TiMo2ReS8 (P-6m2), sheared by +3% between the [11-20] and [1-100] axes by rev-vdW-DF2 (remark: doubtful) → density of states within about 0.4 eV of the Fermi energy 0.299 states/eV per atom
CrFeGa2 (P4/mmm), [110] axis strained uniaxially by +2.4% by DFT-PBE → density of states within about 0.4 eV of the Fermi energy 0.730 states/eV per atom, largest atomic spin magnetic moment 2.767 μ_B, energy relative to the unstrained structure 3.934 meV per atom, σ (uniaxial, tension positive) 4.138 GPa
ordered NbWS2.5Te0.5Se (Pm), sheared by +1.12% between the [010] and [100] axes by r²SCAN+D3(BJ) → density of states within about 0.4 eV of the Fermi energy 0.316 states/eV per atom, energy relative to the unstrained structure 0.542 meV per atom, shearing stress 0.739 GPa
Pb4AlGa3Si4H4 (P3m1) by DFT-r2SCAN → density of states within about 0.4 eV of the Fermi energy 0.134 states/eV per atom
PtRh2Ni3Al6 (Pmm2) by DFT-PBE → density of states within about 0.4 eV of the Fermi energy 0.450 states/eV per atom
ordered PtGe0.375Si0.625 (Pm), sheared by +4.5% between the [010] and [100] axes by DFT (LDA) → density of states within about 0.4 eV of the Fermi energy 0.255 states/eV per atom, energy relative to the unstrained structure 5.738 meV per atom, shearing stress 2.721 GPa
ZrPt3Se8 (C2/m), [001] axis strained uniaxially by -1.5% by DFT-PBE → density of states within about 0.4 eV of the Fermi energy 0.247 states/eV per atom
PdAu4Cu3Sn4 (C2/m) by DFT (LDA) → density of states within about 0.4 eV of the Fermi energy 0.314 states/eV per atom
ordered Si2.5Ge0.5P4 (Pm), -3% (010) biaxial strain by DFT-r2SCAN → density of states within about 0.4 eV of the Fermi energy 0.083 states/eV per atom
NbNi9Al2 (P4/mmm), +1.5% uniaxial strain along [100] by DFT-r2SCAN (remark: doubtful) → density of states within about 0.4 eV of the Fermi energy 0.485 states/eV per atom
ordered Hf0.5Zr0.5N (Pmmn) by DFT-PBEsol → density of states within about 0.4 eV of the Fermi energy 0.252 states/eV per atom, configurational energy (C2/m ordering taken as zero) -2.075 meV per atom
Mg14AlSb (P-6m2), -3.6% (10-10) biaxial strain by DFT-r2SCAN → density of states within about 0.4 eV of the Fermi energy 0.346 states/eV per atom
NbWMo2S8 (Cm), [010] axis strained uniaxially by -2.4% by PBE+D3(BJ) (remark: doubtful: the average over energy may be far from the value at the Fermi level itself, and can even change the other way) → density of states within about 0.4 eV of the Fermi energy 0.245 states/eV per atom
WVC (Pna21) by DFT-PBEsol → density of states within about 0.4 eV of the Fermi energy 0.522 states/eV per atom
perovskite KCoF3 (Pm-3m) by DFT (LDA) (remark: not the ground state; doubtful) → density of states within about 0.4 eV of the Fermi energy 0.770 states/eV per atom
W4GaS8 (F-43m), (001) biaxial strain, ε∥ = +1.5%, ε⊥ = 0 by GFN1-xTB (tight binding) (remark: doubtful: the average over energy may be far from the value at the Fermi level itself, and can even change the other way) → density of states within about 0.4 eV of the Fermi energy 0.361 states/eV per atom
CrPdOSe (Pm), +3% uniaxial strain along [100] by SCAN → density of states within about 0.4 eV of the Fermi energy 0.463 states/eV per atom, largest atomic spin magnetic moment 2.706 μ_B
Al4Ta3C6 (R-3m) by DFT-r2SCAN → density of states within about 0.4 eV of the Fermi energy 0.195 states/eV per atom
Hf2TiNbN4 (Pmn21), +1% biaxial strain in the (001) plane by rSCAN → density of states within about 0.4 eV of the Fermi energy 0.351 states/eV per atom, energy relative to the unstrained structure 3.924 meV per atom, average of the two in-plane principal stresses (tension taken as positive) 6.238 GPa
CuAl5 (P-3m1), -1.5% uniaxial strain along [0001] by DFT-PBEsol → density of states within about 0.4 eV of the Fermi energy 0.361 states/eV per atom, σ (uniaxial, tension positive) -1.742 GPa
CuCr2Se4 (Fd-3m) by DFT-PBE → density of states within about 0.4 eV of the Fermi energy 0.360 states/eV per atom, spin polarisation near the Fermi level 64.68 %, largest atomic spin magnetic moment 2.717 μ_B [experiment: ordered moment = 2.8079 μB (spinel, for Cr, 4.2 K, B site)]
WReTe4 (P21/m) by DFT-r2SCAN → density of states within about 0.4 eV of the Fermi energy 0.392 states/eV per atom
SbVSe4 (P63/mmc), -3.6% biaxial strain in the (0001) plane, other dimensions held by PBE+D3(BJ) → density of states within about 0.4 eV of the Fermi energy 0.609 states/eV per atom, spin polarisation near the Fermi level 16.26 %, largest atomic spin magnetic moment 0.799 μ_B, energy relative to the unstrained structure 21.76 meV per atom, average of the two in-plane principal stresses (tension taken as positive) -4.296 GPa
HfZr3N4 (C2/m), -1.2% uniaxial strain along [100] by DFT-r2SCAN → density of states within about 0.4 eV of the Fermi energy 0.297 states/eV per atom